Computed values

We ran r²SCAN+rVV10 on Ga_Cu in CuPbF₆ (No. 2) (sublattice concentration 1/4) and found that its net spin moment of the cell is 2.074 μB and its largest spin moment on one atom is 0.758 μB.